[r²SCAN on HSE06 geometries] monoclinic O2Zr in P2_1/c, No. 14, Os at the Zr position (Os_{Zr}), charge +3, spin 1/2, about C1 symmetry, nucleus: O with 1 Os at 2.11 Å, 3 Zr at 2.22 to 2.35 Å and 2 O at 2.34 to 2.39 Å, 2.11 Å from the atom with the most spin (remark: in a test radical the isotropic part was over 25% off the all-electron value): ¹⁷O A_iso = 0.58 MHz, ¹⁷O anisotropic hfi parameter (A∥ − a)/2 = 2.20 MHz
[HISS] regular Al–O bond near the a-Al2O3/monolayer WSe2 interface, 1.8 Å into the amorphous Al2O3 from interface 1, total charge 0, reaction: among the atoms of Al-O + H2, a step that breaks Al-O and H-H and forms Al-H, Al-O and O-H (remark: one path at one site in one model; a more direct path may be much lower; an end point may not be fully relaxed; not checked against measurements): energy barrier from the initial state to the transition state = 1.36 eV
[HSE06 on r²SCAN geometries] interstitial Mo in amorphous Na2Si2O5, charge 0, mean over cells (remark: not checked against measurements; a learned potential made the glass; a lower path may be missing; a saddle is unconfirmed; an electronic state is unsure): Em (10 Å, from lowest-energy site) = 3.91 eV
[ωB97X-D3(BJ)] gaseous La(NEtMe)2(OH)⁻, doublet, anion of: bis(ethylmethylamido)(hydroxo)lanthanum: Hirshfeld ρs(OH ligand) = 0.01
[r²SCAN with a full core hole] amorphous In-Ga-O with In:Ga = 1:1, O atom (of a hydroxyl; neighbours Ga at 1.98 Å (which has 5 O), In at 2.03 Å (4 O); H at 0.990 Å; 0.99 Å from the defect) at interstitial H (charge +1; as a hydroxyl; nearest metals In at 2.4 Å, Ga at 2.4 Å, Ga at 2.5 Å, In at 2.6 Å and In at 3.8 Å) (remark: such values missed their lab check; a learned potential made the glass): O K-edge absorption onset shift relative to the same atom without the defect = 1.64 eV, O K-edge XANES centroid shift (same atom, with defect minus without) = 1.00 eV
[r2SCAN meta-GGA] amorphous Ga-Zn-O with Ga:Zn = 1:1, Ga atom (neighbours O at 1.86, 1.87 and 2.06 Å; nearest metal Ga at 3.01 Å; 1.84 Å from the defect) with the most spin in its sphere at an O vacancy holding one H (charge 0; as H on metal; the missing O was bonded to 2 Ga and 1 Zn; nearest metals Ga at 1.8 Å, Ga at 1.8 Å, Ga at 3.5 Å, Zn at 3.6 Å and Zn at 3.6 Å) (remark: not checked against measurements; a learned potential made the glass; this method's Ga and In couplings were 30 to 70% too small in two measured radicals; the isotropic part lacks core polarization; this form is never the stable one in HSE06): ⁶⁹Ga isotropic hyperfine coupling constant = 4256 MHz, gallium-69 principal hyperfine value of least magnitude = 4189 MHz, ⁶⁹Ga hyperfine principal value (intermediate in magnitude) = 4192 MHz, ⁶⁹Ga hyperfine tensor eigenvalue of greatest magnitude = 4387 MHz
[PW6B95-D3(BJ)//ωB97X-D3(BJ)] product complex for the gas-phase silylation reaction IrCl3 + SiHCl3 → Ir(SiCl3)Cl2 + HCl, triplet (remark: not checked against measurements; a run didn't converge; strong spin-orbit coupling is left out): enthalpy relative to the separated reactants at 298 K = -104.6 kJ mol⁻¹
[DD-PBE0 on HSE06 geometries] wurtzite AlN in P63mc, Hf on Al's site next to a vacancy of N, charge -1, spin 1/2, about C1 symmetry, nucleus: N with 4 Al at 1.87 to 1.96 Å, 3.53 Å from the atom with the most spin, mean of 2 alike: isotropic hyperfine parameter A_iso of ¹⁴N = 24.6 MHz, dipolar hyperfine coupling T of ¹⁴N (A∥ = A_iso + 2T) = 2.56 MHz, quadrupolar coupling constant CQ for nitrogen-14 = -0.23 MHz, net unpaired spin inside the atomic Voronoi polyhedron = 0.061 electrons
[RPBE//rev-vdW-DF2] the reaction Ru(C2H5)Cp(CO)2(g) + 71/8 O2(g) → Ru(s) + 9 CO2(g) + 13/4 H2(g) + 7/4 H2O(g) (remark: this method missed its lab check, putting depositions too far uphill): reaction energy without zero-point or thermal corrections = -35.84 eV, Gibbs free energy of reaction at 200 °C and 1 bar partial pressure of each gas = -38.25 eV, Gibbs free energy of reaction at 300 °C and 1 bar partial pressure of each gas = -38.69 eV, Gibbs free energy of reaction at 400 °C and 1 bar partial pressure of each gas = -39.13 eV
[RPBE//r²SCAN+rVV10] a-SiO2 surface at a coverage of 4.1 F nm⁻², etch step (*O)SiF3 + FNO(g) → *ONO + SiF4(g) (FNO breaking the last Si-O back bond; once the site has reacted with 2 HF), at the Si that starts bonded to F at 1.56, F at 1.57, F at 1.57 and O at 1.60 Å, whose 1.60 Å bond breaks, 1.45 nm² cell (remark: r2SCAN+rVV10 missed its lab check on barriers; a better way to the gas may need less; a lower path may exist; one patch of a glass that a learned potential made; one site of one small amorphous model; the surface is metastable, as it has a lower form): overall barrier height (greatest energy of any state above any preceding one, desorption steps included) = 1.22 eV
[RPBE ΔSCF on r²SCAN+rVV10 geometries] bare Ir(111) slab, C atom (bonded to 3 H and N; C-N 1.44 Å) of intact adsorbed Al(NMe2)3, coverage 0.98 per nm² (remark: its lab check passed, but had no case like this): C 1s core-level binding energy (CLBE, Fermi-level reference, aligned to one measured peak) = 284.72 eV
[r²SCAN ΔSCF on HSE06 geometries] SiO2/4H-SiC structure (polar faces) after nitridation, C atom (bonded to 1 H at 1.09 Å and 3 Si at 1.87 to 1.88 Å; bonded to the added H; 3.4 Å into the 4H-SiC from the interface at the C face (000-1) of 4H-SiC) at interstitial H (charge +1; 2.3 Å into the 4H-SiC from the interface at the C face (000-1) of 4H-SiC) in a stack (remark: atoms' shifts narrowly missed their lab check; one small model of the interface): change in the same atom's C 1s binding energy on introducing the defect = 0.41 eV